First-principles data

Formula & Symmetry & Method & Result \\
\hline
ZrCoGe & Pnma & r2SCAN & net magnetic moment 0.00 μB/atom \\
CuMgScSe3 & Cmcm & HSE06 & computed least direct gap 1.55 eV; computed band gap with spin-orbit coupling 1.45 eV \\
RbK2TcO4 & I-42m & r2SCAN+SOC & valence spin splitting 13 meV; valence spin splitting coefficient α 0.06 eV Å; conduction spin splitting 0.00 meV \\
Pt2AuGa & P4/mmm & r2SCAN & electrons per atom (filled shells, Pt 5d) 9.1; band centre from the Fermi level (filled shells, Pt 5d) -3.46 eV; electrons per atom (filled shells, Au 5d) 9.7; band centre from the Fermi level (filled shells, Au 5d) -4.14 eV; electrons per atom (filled shells, Ga 4s) 1.0; band centre from the Fermi level (filled shells, Ga 4s) -8.34 eV \\
Na6BrCl5 & C2/m & r2SCAN & energy above hull 4 meV/atom; cohesive energy 3.23 eV/atom; density 2.40 g/cm³ \\
Sr3Ni4Sb4 & I-43m & r2SCAN & computed band gap 0.00 eV \\
K2SrFeO4 & I-4 & HSE06 & computed band gap 3.11 eV \\
SrY2S4 & Pnma & r2SCAN & bulk modulus 64 GPa \\
MgInAlS4 & I-4 & r2SCAN & field gradient Vzz (Mg) 0.32 ×10²¹ V/m²; field gradient's asymmetry (Mg) 0.00; quadrupole coupling size (Mg) 1.55 MHz; highest NQR line (Mg) 0.464 MHz; field gradient Vzz (In) 1.51 ×10²¹ V/m²; field gradient's asymmetry (In) 0.00 \\
C15H12Cl2N2 & P-1 & r2SCAN+rVV10 & volume 10.2 Å³/atom \\
Tl2HgNp3O12 & C2/m & r2SCAN & distance to the next valence band of its spin 0.40 eV; distance to the valence top of the other spin 0.36 eV \\
Sr2MgAsP & Cmc21 & r2SCAN & r2SCAN gap without the coupling 1.52 eV \\